Calculated properties

rubidium lithium ruthenium fluoride (RbLiRuF<sub>6</sub>) in P312, no. 149, (11-20)-oriented surface, 5.3 Å thin film; DFT-PBEsol (remark: doubtful); surface formation energy 0.7 J/m2
CaNi4AsP2 in P4/mmm, neutral P-on-As antisite, 32-atom cell, from the pure elements; MACE-MPA-0 (machine-learned potential); defect formation energy -0.7 eV
intermetallic HfMnAu<sub>4</sub> in P4/mmm, no. 123; SevenNet-0 (machine-learned potential) (remark: without LO-TO splitting); ω<sub>max</sub>(Γ) 148 cm-1
BaCuP2O7 in P-1, Lu substituting for Ba, 1 in 4; HLE16; net μ<sub>spin</sub> per cell 2.992 Bohr magnetons; largest local magnetic moment (spin contribution) 0.504 Bohr magnetons
hafnium vanadium arsenide (Hf<sub>6</sub>VAs<sub>2</sub>) in P-62m, no. 189; DFT-PBEsol; average volume per atom 19 A^3/atom
Y<sub>3</sub>Ag<sub>2</sub>PdSi<sub>2</sub>Ge in Amm2, no. 38; DFT-r2SCAN; volumetric mass density 6.675 g cm⁻³; mean distance to the closest neighbouring atom 2.727 angstrom; a 4.155 angstrom; lattice parameter b 12.33 angstrom; c-axis length 6.973 angstrom; average nearest-neighbor distance around Ag (CN = 12) 3.055 angstrom
titanium molybdenum carbide (TiMoC) in R3m, no. 160; HSE12; mean density of states in a window of roughly ±0.4 eV centred on E<sub>F</sub> 0.411 states/eV per atom
titanium gallium carbide (Ti<sub>3</sub>GaC) in Cmmm, no. 65, neutral vacant carbon site, 30-atom simulation cell, with respect to the elemental phases; DFT (LDA) (remark: doubtful: it includes the strain energy of another functional's geometry); defect formation energy 2.7 eV
Zr<sub>2</sub>CrIr<sub>2</sub>CuAl<sub>2</sub> in P-4m2, no. 115; PBEsol+DMFT; maximum PM-phase persistent d-shell moment 2.878 Bohr magnetons; largest equal-time local magnetic moment of any d shell 3.261 Bohr magnetons
barium orthotitanate in P2<sub>1</sub>/c, no. 14, rhodium atom occupying a titanium lattice site, site fraction 1/4; DFT-r2SCAN; net μ<sub>spin</sub> per cell 1 Bohr magnetons; largest local magnetic moment (spin contribution) 0.556 Bohr magnetons
intermetallic Mg<sub>5</sub>Ga<sub>4</sub>Al<sub>4</sub> in P-1, no. 2; HSEsol; mean density of states in a window of roughly ±0.4 eV centred on E<sub>F</sub> 0.325 states/eV per atom
Sc4In2Al2ON7 in R3m, far pair; DFT-r2SCAN; a 6.256 angstrom; c-axis length 30.91 angstrom; d<sub>min</sub>(O–O) 4.204 angstrom
rubidium manganese bromide (Rb<sub>4</sub>MnBr<sub>6</sub>) in R-3c, no. 167; DFT-PBEsol; largest local magnetic moment (spin contribution) 4.501 Bohr magnetons
HP2-SiS2 in P21/c, Co substituting for Si (site 3 of 3), 1 in 12; mTASK; net μ<sub>spin</sub> per cell 5 Bohr magnetons; largest local magnetic moment (spin contribution) 2.812 Bohr magnetons
lanthanum nickel copper silicide (LaNiCuSi<sub>2</sub>), (100)-cut slab, slab thickness of about 8 Å, indexed in the ordered cell, Cu atoms nearest the surface replaced with Au; SOGGA; mean density of states in a window of roughly ±0.2 eV centred on E<sub>F</sub> 0.625 states/eV per atom
hafnium iron germanide (HfFe<sub>4</sub>Ge<sub>2</sub>) in P4<sub>2</sub>/mnm, no. 136, neutral vacant germanium site, 28-atom simulation cell, with respect to the elemental phases; PET-OMat-S (machine-learned potential); defect formation energy 2.2 eV
Na<sub>4</sub>Al<sub>3</sub>GaP<sub>4</sub>H<sub>4</sub> in Cm, no. 8; DFT-r2SCAN; mean nearest-neighbour distance of Al 1.662 angstrom; mean nearest-neighbour distance of Ga 1.638 angstrom
Al<sub>2</sub>B<sub>3</sub>P<sub>4</sub>As in R3m, no. 160, antimony atom occupying a phosphorus lattice site (next to 3 B), site fraction 1/16; evGW0@PBEsol; theoretical widest DOS gap near the Fermi level E<sub>F</sub> 1.191 eV; theoretical occupied-unoccupied gap 1.191 eV
Ag2TeSe4 in Pbam, As substituting for Se (2-fold site), 1 in 16; DFT (LDA) (remark: doubtful: the cells may differ in a second way, such as a distortion that only some of them made, so their differences needn't come from the stated change); mean density of states in a window of roughly ±0.4 eV centred on E<sub>F</sub> 0.406 states/eV per atom
Ga<sub>6</sub>TeSe<sub>2</sub>S<sub>3</sub> in P3m1, no. 156, mercury atom occupying a gallium lattice site (site 3 of 6), site fraction 1/18; rev-vdW-DF2; substitution energy E<sub>sub</sub> 1.3 eV
intermetallic Pt<sub>5</sub>In in P-62m, no. 189, cobalt atom occupying a platinum lattice site (next to 3 In and 9 Pt), doped with 3.33% cobalt; DFT-r2SCAN; mean density of states in a window of roughly ±0.4 eV centred on E<sub>F</sub> 0.859 states/eV per atom; spin polarisation near the Fermi level -10.13 %; net μ<sub>spin</sub> per cell 3.58 Bohr magnetons; largest local magnetic moment (spin contribution) 2.267 Bohr magnetons
copper molybdenum selenide (Cu<sub>2</sub>MoSe<sub>4</sub>) in P-42m, no. 111, free-standing 2D crystal, 2 layers thick; r²SCAN+rVV10; mean distance to the closest neighbouring atom 2.374 angstrom; thickness t measured between outermost atomic centres 8.320 angstrom; mean interlayer distance 5.508 angstrom
titanium hafnium niobium telluride (TiHf<sub>2</sub>NbTe<sub>8</sub>) in P1, no. 1, selenium atom occupying a tellurium lattice site (site 8 of 8), site fraction 1/16; r²SCAN+D3(BJ); a 3.822 angstrom; lattice parameter b 6.637 angstrom; c-axis length 13.94 angstrom; ⟨d⟩ from the doped site to its 3 NNs 2.640 angstrom; relative change in mean atomic volume -1.041 %
germanium diselenide in I-42d, no. 122, silicon atom occupying a germanium lattice site, site fraction 1/16; DFT-HSE06; theoretical widest DOS gap near the Fermi level E<sub>F</sub> 2.657 eV; theoretical occupied-unoccupied gap 2.657 eV [experimental value: undoped GeSe2 (amorphous): optical gap = 2.2 eV (optical absorption)]